| Crystal | Space group | Functional | Result |
|---|---|---|---|
| Ba$_{3}$Ti$_{2}$MoO$_{9}$ | C2/m, no. 12 | r2SCAN+U | rate of change of the band gap with pressure -11.7 meV/GPa; calculated hydrostatic deformation potential of the gap (dE_g/dlnV) 2.06 eV; calculated hydrostatic deformation potential of the lowest direct gap (dE/d ln V) 1.98 eV; normalized volume derivative of the magnetic moment, (V/M)(dM/dV) 0.43; bulk modulus 176 GPa |
| ZnCO3 | Pnma | DFT-r2SCAN | 44 component of the elastic stiffness tensor in Voigt notation 62.1 GPa; 55 component of the elastic stiffness tensor in Voigt notation 47.0 GPa; 66 component of the elastic stiffness tensor in Voigt notation 39.3 GPa |
| Ba$_{2}$MnRuO$_{6}$ | C2/m, no. 12 | DFT-HSE06 | magnitude of the largest Mn magnetic moment within atomic spheres 3.30 Bohr magnetons; magnitude of the largest Ru magnetic moment within atomic spheres 1.53 Bohr magnetons; magnitude of the largest O magnetic moment within atomic spheres 0.16 Bohr magnetons |
| ScSn$_{5}$ | Cmmm, no. 65 | DFT-r2SCAN | ħω_p 6.46 eV; root-mean-square Fermi velocity 8.45 ×10⁵ m/s; λ × ρ$_{0}$ 10.7 ×10⁻¹⁶ Ω m²; minimum plasma frequency 5.90 eV; maximum plasma frequency 7.14 eV; product of resistivity and electron mean free path along the most favourable axis 8.84 ×10⁻¹⁶ Ω m² |
| Ca2Pd5Pt5 | Pmmm | DFT-r2SCAN | volume-normalized absorption cross section of a small nanosphere in water (400–700 nm) 17 μm²/μm³; volume-normalized absorption cross section of a small nanosphere in water (700–1350 nm) 3.8 μm²/μm³ |
| LaNi$_{2}$Ge | P6$_{3}$/mmc, no. 194 | DFT-r2SCAN | mean Bader effective charge Q$_{B}$ of La 1.45 e; mean Bader effective charge Q$_{B}$ of Ni -0.49 e; mean Bader effective charge Q$_{B}$ of Ge -0.46 e |
| Sr$_{5}$AuZn$_{2}$ | I4/mcm, no. 140 | DFT-r2SCAN | Re ε$_{r}$ at 633 nm wavelength -8.5; imaginary permittivity ε″ at 633 nm 10 |
| C14 Laves phase ScTc2 | P63/mmc | DFT-r2SCAN | Re ε$_{r}$ at 633 nm wavelength -8.8; imaginary permittivity ε″ at 633 nm 33 |
| Rb$_{3}$Tl$_{3}$CrBr$_{8}$ | C2/m, no. 12 | r2SCAN+U+rVV10 | normalized first moment of the occupied Cr 3d projected density of states about the VBM -1.77 eV; Br 4p orbital occupancy per atom 5.6; normalized first moment of the occupied Br 4p projected density of states about the VBM -2.57 eV |
| C4H24Cl7LuN4 | Pba2 | r2SCAN+rVV10 | N 2p orbital occupancy per atom 4.1; normalized first moment of the occupied N 2p projected density of states about the VBM -6.99 eV; H 1s orbital occupancy per atom 0.6; normalized first moment of the occupied H 1s projected density of states about the VBM -5.87 eV; Lu 5d orbital occupancy per atom 1.4; normalized first moment of the occupied Lu 5d projected density of states about the VBM -1.42 eV |
| LiY5Mo2O12 | Cm | DFT-r2SCAN | mean local plus induced spin moment per Mo atom 1.21 Bohr magnetons |
| lithium indium diphosphate | P2$_{1}$, no. 4 | GW (G0W0@r2SCAN) | calculated minimum direct band gap 7.87 eV; Z$_{VBM}$ 0.81; renormalisation factor Z at the conduction-band minimum 0.86; bandgap calculated with spin–orbit coupling (SOC) 7.78 eV; calculated E$_{g}$^dir (with SOC) 7.87 eV |
| MgAg$_{14}$Au | Amm2, no. 38 | DFT-r2SCAN | density of states at the Fermi level with spin-orbit coupling 0.26 per eV per atom |
| Ca$_{2}$Co$_{2}$Sn$_{2}$C | C2/m, no. 12 | DFT-r2SCAN | ΔE$_{f}$ -0.28 eV per atom |
| SrBiTaO$_{6}$ | P$\bar{3}$1c, no. 163 | DFT-r2SCAN | 11 component of the elastic stiffness tensor in Voigt notation 202 GPa; 12 component of the elastic stiffness tensor in Voigt notation 110 GPa; 13 component of the elastic stiffness tensor in Voigt notation 50.5 GPa; 33 component of the elastic stiffness tensor in Voigt notation 86.9 GPa; 44 component of the elastic stiffness tensor in Voigt notation 36.1 GPa; 15 component of the elastic stiffness tensor in Voigt notation 13.8 GPa |
| La$_{2}$Ir$_{4}$ZnSi$_{3}$ | P$\bar{4}$m2, no. 115 | DFT-r2SCAN | ε″ (interband, 3 eV) 15; ε″ (interband, 5 eV) 8.2 |